First-principles data

Within HISS, a Ga vacancy near the interface of pseudomorphic Al0.5Ga0.5N on GaN(0001) (1.0 Å into the Al0.5Ga0.5N from interface 2, the N face, (000-1), of GaN against Al0.5Ga0.5N, at a site bonded to 4 N) (remark: one site in one model; a metastable level in HSE06; the defect moves or rebonds away from this site; the same calculation in HSE06 missed its lab check) is found to have a trap energy E_T − E_V for the +3/+2 transition, with respect to the GaN valence band of 1.25 eV.

An ordered monolayer of the aminosilane C6H17NSi (O-H* + R-SiMe2(NMe2) → O-SiMe2R* + HNMe2, R = ethyl) on OH-terminated 4H-SiC(0001), one OH per outermost Si atom was studied in rev-vdW-DF2 (remark: this kind of calculation missed its lab check; on the hexagonally stacked one of this polytype's two terraces), where its grafting density giving the lowest per-molecule energy (of 2.04, 2.44 and 3.05) equals 2.04 molecules/nm².

Within optB88-vdW//rev-vdW-DF2, breakdown of Hf(NH)I already adsorbed on Hf/N-terminated HfN(100) into HfI* and NH* (remark: this method puts whole depositions too far uphill) is found to have a reaction energy for separately adsorbed reactants and products of 2.28 eV.

Within r2SCAN+rVV10, a substrate-free ZrO2 film with a thickness of 4 cation layers, cut parallel to the (101) plane of the polar Pca21 crystal (P ∥ c, 1×2 cell, 1 O²⁻ moved (P− face → P+ face) per 74 Å²) (remark: not checked against measurements; it may have no barrier to the lower form; only metastable) is found to have an E_rel with respect to the lowest minimum located for this film of 69 meV per cation.

Within r2SCAN, an O atom (bonded to 4 In; 3.45 Å from the defect) at an O vacancy (charge 0; the missing O was bonded to 2 In and 2 Zn; nearest metals Zn at 1.4 Å, Zn at 1.5 Å, In at 2.4 Å, In at 2.6 Å and Zn at 3.6 Å) in amorphous indium gallium zinc oxide with an atomic ratio of In:Ga:Zn = 3:1:1 (remark: not checked against measurements; a learned potential made the glass; with the core hole its sign may differ) is found to have an initial-state ΔBE(O 1s) vs. the O mean in the defect-free film of 0.66 eV and an initial-state ΔBE(O 1s) vs. the same atom without the defect of 0.06 eV.

Within one-shot HSE06 on r2SCAN+rVV10 orbitals and geometries, a free-standing (111) film of 5 cation layers cut from cubic (Fm-3m) HfO2 (with 4 H2O taken up on each face per 44 Å² cell) (remark: not checked against measurements; the film left that phase as it relaxed, and what it became depends on the search) is found to have a surface excess energy per unit area relative to the parent crystal and gaseous H2O at 0 K, averaged over both sides of -0.496 J m⁻² and an energy with respect to the bulk monoclinic (P21/c) phase and isolated H2O at 0 K of 102.0 meV per cation.

Within r2SCAN, an O atom (bonded to 3 Ga; 2.70 Å from the defect) at interstitial H (charge -1; as a hydroxyl; nearest metals Ga at 2.3 Å, Ga at 2.4 Å, Ga at 2.6 Å, Zn at 2.7 Å and Ga at 3.1 Å) in a-Ga-Zn-O (cation ratio Ga:Zn = 5:1) (remark: not checked against measurements; a learned potential made the glass; metals trap two of the electrons; without the cell's charged background, about 0.2 eV higher per unit of positive charge; with the core hole its sign may differ) is found to have an initial-state ΔBE(O 1s) vs. the O mean in the defect-free film of 0.47 eV and an initial-state ΔBE(O 1s) vs. the same atom without the defect of -0.19 eV.

Within PBEsol on HSE06 geometries, a S–Ni defect pair (S_Si–Ni_i) in c-Si (charge +1, spin 1/2, about C1 symmetry, nucleus: Ni with 1 S at 2.22 Å and 5 Si at 2.28 to 2.57 Å, part of the defect and with the most spin) (remark: not checked against measurements) is found to have a nickel-61 quadrupolar coupling constant C_Q of -8.17 MHz.

Hf on Al's site in Ru2Al3 [I4/mmm] (the lowest of the inequivalent sites) was studied in optB86b-vdW on r2SCAN geometries (remark: not checked against measurements), where its Hf impurity formation energy, referenced to bulk Hf and bulk Al equals -0.38 eV.

An In atom (neighbours O at 2.05, 2.11, 2.13, 2.18 and 2.23 Å; nearest metal Zn at 3.22 Å; 2.33 Å from the defect) at an O vacancy (charge +2; the missing O was bonded to 3 In and 1 Ga; nearest metals In at 2.2 Å, In at 2.3 Å, In at 2.5 Å, Ga at 2.6 Å and Ga at 3.1 Å) in amorphous In-Ga-Zn oxide (In:Ga:Zn = 2:1:3) was studied in r2SCAN (remark: not checked against measurements; a learned potential made the glass; without the cell's charged background, about 0.2 eV higher per unit of positive charge; with the core hole its sign may differ), where its initial-state ΔBE(In 1s) vs. the In mean in the defect-free film equals 0.10 eV and its initial-state ΔBE(In 1s) vs. the same atom without the defect equals 0.24 eV.

Within r2SCAN, one P atom captured by the N monovacancy in cubic N1 Zr1 [Fm-3m] (P in 6-fold Zr coordination) is found to have a P Bader charge of -1.81 e and a Bader atomic volume of phosphorus of 18.6 Å3.

HBr adsorbed on GaN(0001), with H on three in four of the top Ga atoms (coverage 0.95 per nm², intact) was studied in r2SCAN+rVV10 (remark: the slab has an unscreened polarization field; at best metastable, as a reacted form is lower in r2SCAN+rVV10), where its closest nonbonded H···H contact between adsorbate and surface equals 1.76 angstrom and its maximum adsorption-induced Br–H bond length change equals 0.013 angstrom.

Within PBEsol ΔSCF on r2SCAN+rVV10 geometries, a Cl atom (bonded to Si; accepting 2 H bonds from O; Cl-Si 2.39 Å) of intact adsorbed SiH2Cl2 on hydroxylated MgO(111), with 13.1 bridging OH per nm² (coverage 1.09 per nm²) (remark: its lab check passed, but had no case like this; at best metastable, as a reacted form is lower; a bond of the surface opens) is found to have a Cl 2p3/2 binding energy (referenced to the vacuum level of the adsorbate-free surface, calibrated to one measured line) of 201.15 eV.

The band of the rock of CH3 bonded to Si (mixed with the antisymmetric Si-C stretch of CH3 bonded to Si; the 2nd highest in wavenumber of 3 such; 2 modes per cell) at the reacting site before the step O-SiMe3* + GaMe3 → O-GaMe2* + SiMe4 (earlier: SiMe3(NMe2) binds at O-H and loses NMe2 as HNMe2) on α-cristobalite SiO2(101) surface with 4.9 single silanol groups per nm² (computational cell 1.6 nm² in area) was studied in rev-vdW-DF2 (remark: such values missed their lab check in r2SCAN+rVV10), where its intensity-weighted centroid of the harmonic frequencies equals 748 1/cm.

a single Au adatom on bare wurtzite ZnO(10-10) was studied in PBEsol (remark: the same calculation in r2SCAN+rVV10 missed its lab check on barriers), where its lowest hopping diffusion barrier equals 0.195 eV and its activation energy for surface diffusion by hopping, second-lowest-barrier direction equals 0.564 eV.

A H–H defect pair (H_i–H_i) in hexagonal GeO2 (charge +1, spin 1/2, about C1 symmetry, nucleus: O with 2 Ge at 1.73 to 1.74 Å, 1.74 Å from the atom with the most spin) was studied in PBEsol on HSE06 geometries (remark: this charge is never the stable one), where its isotropic part of the ¹⁷O hyperfine tensor equals -115 MHz, its ¹⁷O anisotropic HFCC A_aniso (A∥ = A_iso + 2A_aniso) equals -6.93 MHz, its eQV_zz/h at the ¹⁷O nucleus equals -8.21 MHz and its spin density integrated over the atom's Voronoi cell equals 0.052 electrons.